DFT results

Crystal; Symmetry; System; Theory; Remark; Average electron effective mass [mₑ]
SnTi2Ba3O9; No. 25; -; vdW-DF-C09; -; 0.71
Al6GaN7; No. 160; -1.5% biaxial strain in the (0001) plane; DFT-PBEsol; -; 0.38
cotunnite HfO2; -; at 4.5 GPa; DFT-PBEsol; -; 0.83
Pb7S4Se3; No. 166; +2.25% uniaxial strain along [0001]; DFT-PBE; -; 0.15
Pb2HfTiO6; P4mm; -; DFT-PBEsol; -; 0.82
rhombohedral AlF3; -; -; rSCAN; -; 0.55
NaCrO2; C2/m; -1.5% biaxial strain in the (001) plane; DFT-PBEsol; doubtful; 1.83
InSc2YN4; No. 10; -0.5% uniaxial strain along [001]; DFT-PBE; -; 0.29
AsB3O6; C2; +3% uniaxial strain along [001], other dimensions held; DFT-PBEsol; -; 1.43
Ga2InBiO6; No. 146; -; DFT-PBEsol; -; 0.43
MgHgIn4S8; F-43m; +3% biaxial strain in the (110) plane; DFT-r2SCAN; -; 0.11
PbTlI3; No. 221; -; WC; -; 0.16
CsTlTiF6; P3m1; -3% uniaxial strain along [11-20]; DFT-PBE; doubtful; 7.12
CsLiS; P63/mmc; -; DFT-PBE; -; 0.34
Sn2GeSiO8; No. 65; +1.5% uniaxial strain along [010]; DFT-PBEsol; doubtful: the differences between the cells may be largely numerical noise or rounding; 0.22
Zr2GeSiO8; No. 35; -; DFT-PBE; -; 0.84
Cs6O2BrI; No. 123; -; DFT-r2SCAN; -; 0.37
Ga2AlPAs2; P3m1; +1.5% biaxial strain in the (11-20) plane, other dimensions held; SCAN; -; 0.07
ZrMg2GeO6; No. 146; -; DFT-PBE; -; 0.69
CuTe2Br; No. 14; on the lattice of CuTe2I; DFT (LDA); -; 0.58
CdSnO2; No. 99; on the lattice of SnZnO2; PBE+D3(BJ); -; 0.34
Sn3GeSi2N8; No. 44; -; WC; -; 0.18
BiBa3NaO6; No. 167; -; DFT (LDA); -; 0.50
trirutile Ta2MgO6; -; -; WC; -; 1.66
Ti3Mg2O8; No. 186; on the lattice of Mg2Zr3O8; DFT-PBE; -; 3.19
Bi2RbCsF8; No. 10; +0.5% biaxial strain in the (010) plane; DFT-PBEsol; doubtful; 1.22
GaAgCs2Cl6; No. 164; +0.8% uniaxial strain along [0001]; SCAN; -; 0.78
InAl3O6; R3; +0.75% biaxial strain in the (10-10) plane; DFT-PBE; -; 0.34
Sc2InAlN4; P2/m; -; revTPSS; -; 0.47
AlScO3; No. 155; -; DFT (LDA); doubtful; 1.78
TaYO4; No. 115; -; DFT (LDA); doubtful; 0.62
Ga2InYO6; No. 164; +1.5% biaxial strain in the (0001) plane; LAK; -; 0.34